DFT results

Crystal & Case & Functional & Remark & Result \\
\hline
gas-phase abstraction MoH2(EtCp)2 + OH → MoH2(cyclo[C(CHCH3)CHCHCHCH])(EtCp) + H2O & - & ωB97M-V//ωB97X-D3(BJ) & this method missed its lab check on transition metals' reaction enthalpies & reaction enthalpy at 298 K -113.8 kJ/mol; Gibbs energy of reaction at 100 °C and 1 bar -119.7 kJ/mol; Gibbs energy of reaction at 200 °C and 1 bar -121.4 kJ/mol; Gibbs energy of reaction at 300 °C and 1 bar -123.0 kJ/mol; Gibbs energy of reaction at 400 °C and 1 bar -124.7 kJ/mol \\
an extra Ar atom in amorphous Ti37Al27C36 & in one cell, at the most stable site, with nearby atoms Al 2.62, Ti 2.66, Ti 2.72, Ti 2.80, C 2.81, C 2.97, C 2.97 Å away & r²SCAN & a most stable site has a host atom moved to another place, and a lower one may have been missed; a learned potential made the glass & vibrational frequency of Ar in the fixed host (lowest of three modes) 153 cm⁻¹; vibrational frequency of Ar in the fixed host (middle of three modes) 178 cm⁻¹; vibrational frequency of Ar in the fixed host (highest of three modes) 231 cm⁻¹ \\
clean Si(100)-p(2×2) buckled-dimer surface after addition of 6.8 Br atoms per nm² & recoil ejection of SiBr from the surface, SiBr group with 3 Si–Si bonds to the solid and its Si at 2.10 Å below the outermost atom, launched as a whole with 16.57 eV along the outward normal, 1.18 nm² surface cell, T = 0 K, single trajectory & r²SCAN molecular dynamics & - & kinetic energy of the SiBr along the normal (at 81.56 fs) 7.37 eV; kinetic energy of the SiBr along the normal (at 95.44 fs) 6.94 eV; kinetic energy of the SiBr along the normal (at 107.73 fs) 6.73 eV; kinetic energy of the SiBr along the normal (at 122.6 fs) 6.62 eV \\
bare hexagonal La2O3(0001) & recoil ejection of O from the surface, O knocked outward at 0° to the surface normal, no atom higher, 3 O-La bonds to the substrate, 1.20 nm² supercell at 0 K & RPBE on r²SCAN geometries & not checked against measurements; may be of another electronic state than r2SCAN's & frozen-atom removal energy (to take neutral O far away with every atom frozen) 9.39 eV \\
an O vacancy near the interface of HfO2/SiO2 on Si(110) & 0.8 Å into the amorphous SiO2 from interface 1, the upper (110) face of Si against SiO2, at a site bonded to 2 Si & HSE06 & one site in one model; one charge is only metastable; this method missed its lab check & vertical level above valence band of Si (charge +2 to +1) 0.15 eV; relaxation energy after the vertical transition (charge +2 to +1) 0.22 eV; mass-weighted displacement ΔQ between the charge states (+2/+1) 2.6 amu^½ Å \\
gas-phase reaction CuCp(PF3) → CuCp + PF3 & - & a collision-limit estimate on ωB97M-V//PBE0-D3(BJ) & not checked against measurements; unsure, as CCSD(T) disagrees & log10 of an upper bound on the high-pressure rate constant in s⁻¹ (200 °C) -0.1; log10 of an upper bound on the high-pressure rate constant in s⁻¹ (300 °C) 3.2; log10 of an upper bound on the high-pressure rate constant in s⁻¹ (400 °C) 5.5 \\
gallium nitride & N_{i}–Mn_{Ga} pair, charge 0, spin 5/2, about C1 symmetry, nucleus: Ga with 4 N at 1.91 to 1.98 Å, 3.36 Å from the atom with the most spin & HSE06 & a state with opposed spins is lower; not HSE06's ground state; the isotropic part lacks core polarization & isotropic ⁶⁹Ga hyperfine coupling a 30.2 MHz; axial ⁶⁹Ga hyperfine coupling b (A∥ = a + 2b) 4.17 MHz \\
Ga-on-Si substitution near the Si3N4/polar Al0.25Ga0.75N interfaces & 1.9 Å into amorphous Si3N4 from interface 1 (metal-polar Al0.25Ga0.75N(0001)/Si3N4), site bonded to 4 N & TASK & one site in one model; the glass itself may hold the carrier; includes a wider rearrangement of the stack; involves a charge at which the stack's own anions bond to each other; the defect moves or rebonds away from this site; the same calculation in HSE06 missed its lab check & transition level above valence band of Al0.25Ga0.75N (+1/-1) 0.96 eV \\